Simulation summary

formula  symmetry  system  functional  remark  result  experiment
ZrTiO4  P2/c  +1% biaxial strain in the (010) plane  PBEsol  -  first-shell Zr bond distance (max.) 2.116 Å; out-of-plane strain normal to (010) -1.199 %  -
hexagonal MoNbSe₄  No. 187  ε_biax = +1.6% in the (0001) plane  GFN1-xTB (tight binding)  -  V/N 19 Å³ per atom  -
grattarolaite (Fe₃O₇P)  No. 160  -  r2SCAN  -  net magnetization 0.0 μB/atom  -
trigonal Mo₂Ru₃  No. 164  under 2.5 GPa pressure  r2SCAN  -  calculated energy gap 0.0 eV  -
cubic sodium tantalate  No. 221  ε_biax = +2% in the (001) plane  SevenNet-0 (machine-learned potential)  -  min. optical phonon freq. at Γ (imag. as negative) -161.9 1/cm  -
triclinic As₄Cd₂GeSn  No. 1  -  PET-OMat-S (machine-learned potential)  -  bulk modulus B_0 46 GPa  -
rhombohedral Al₇As₄Sb₃  No. 160  ε_biax = -3% in the (0001) plane  PBE  -  V/N 25 Å³ per atom  -
HfNb3Si4  Pm  -  PBEsol  -  crystallographic density D_x 7.628 g/cm3; average nearest-neighbour interatomic distance 2.509 Å; lattice parameter along the a axis 5.062 Å; b 3.732 Å; cell parameter along the c axis 6.562 Å; β (conventional cell) 90.53 degrees  -
ZnSnO2  P4mm  -  PBE+D3(BJ)  -  formation energy -1.2 eV/atom  -
Co2PtNiSi4  Pm  -1% biaxial strain in the (001) plane  PBE  -  V/N 13 Å³ per atom  -
MoSe₄V  -  nanosheet, cell parameters taken from WMoSe₄  PBEsol  doubtful  work function 5.5 eV  -
Mo2S3Te  -  sheet, +3% biaxial strain in its plane  PBE  -  directionally averaged hole effective mass (harmonic mean) 2.233 mₑ; E_strained − E_unstrained 23.05 meV/atom; mean in-plane 2D stress (positive = tensile) 3.856 N/m  -
K2PdC2  P-3m1  -1.5% biaxial strain in the (10-10) plane  r2SCAN  doubtful  average electron effective mass 0.36 mₑ  -
V2Se3Te  -  sheet, -2.4% biaxial strain in its plane  MACE-MPA-0 (machine-learned potential)  -  E_strained − E_unstrained 10.48 meV/atom; mean in-plane 2D stress (positive = tensile) -2.229 N/m  -
tetragonal Be₃O₄Zn  No. 121  -  r2SCAN+D3(BJ)  -  V/N 8 Å³ per atom  -
h-boron nitride  -  ε_biax = -1% in the (0001) plane  mBJ  -  calculated energy gap 5.4 eV  unstrained BN (hexagonal, P63/mmc): band gap 6.4 eV (approximate)
monoclinic Co₃MoNi₃Ta  No. 6  ε_biax = -1.5% in the (001) plane  PBE  -  lattice parameter along the a axis 5.017 Å; b 4.094 Å; cell parameter along the c axis 5.168 Å; crystallographic density D_x 11.19 g/cm3; average nearest-neighbour interatomic distance 2.472 Å; shortest Mo–neighbor distance in the first coordination shell 2.500 Å  -
InAlAsN  Pmm2  -0.75% biaxial strain in the (001) plane  PET-OMAD-S (machine-learned potential)  doubtful: it relaxed to a cell whose proportions differ from the given one's by over 8%  E_strained − E_unstrained 0.738 meV/atom; half-trace of the in-plane stress tensor (compression negative) -0.857 GPa  -
triclinic Sb₂Sn₂Te₅  No. 2  -  HSE06  -  calculated energy gap 0.0 eV  -
tetragonal Al₂AsSb  No. 115  -  PBEsol  -  stiffness matrix element C33 91.86 GPa; stiffness matrix element C44 42.18 GPa  -
WVO4  Pmma  spins ferromagnetic  PBE  -  formation energy -2.0 eV/atom  -
Sc2Ge2Te5  P-3m1  -  rev-vdW-DF2  -  V/N 29 Å³ per atom  -
Cu3Au-type Nb₃Si  -  -  r2SCAN  -  crystallographic density D_x 7.625 g/cm3; average nearest-neighbour interatomic distance 2.869 Å; lattice parameter along the a axis 4.058 Å; mean distance d_avg of the 12 nearest atoms from the Si site 2.869 Å  a = 4.211 Å (cubic, Cu3Au type); Nb3Si (Ti3P type, P42/n): density 7.52 g/cm³ (from lattice parameters)
trigonal P₂PbSi  No. 156  ε_biax = -1.6% in the (0001) plane  PBE+D3(BJ)  -  E_strained − E_unstrained 5.622 meV/atom; half-trace of the in-plane stress tensor (compression negative) -2.265 GPa  -
rhombohedral CN₃Ta₄  No. 166  under 7.5 GPa pressure  CHGNet 0.3.0 (machine-learned potential)  -  V/N 11 Å³ per atom  -
trigonal Ge₂Te₅Y₂  No. 164  -  r2SCAN  doubtful: it includes the strain energy of another functional's geometry  formation energy -0.9 eV/atom  -
tetragonal Ba₂FeHgS₄  No. 123  -  PBEsol  -  formation energy -1.2 eV/atom  -
monoclinic Ni₃PtSi₄  No. 6  ε_biax = +1.5% in the (001) plane  GFN1-xTB (tight binding)  doubtful: it relaxed to a cell whose proportions differ from the given one's by over 8%  E_strained − E_unstrained 1.642 meV/atom; half-trace of the in-plane stress tensor (compression negative) 1.249 GPa  -
rhombohedral C₂HfN₃Zr₄  No. 160  under 8 GPa pressure  PBEsol  -  calculated energy gap 0.0 eV  -
In4PSb3  Pmm2  -  PBEsol  -  Debye temperature (elastic) 211.9 K  -
TiMoN2  P-6m2  at 4 GPa  LDA+SOC  -  average Fermi velocity 2.535 10⁵ m/s  -
orthorhombic GeSi₃Ta₂  No. 22  -  PBE  -  V/N 17 Å³ per atom  -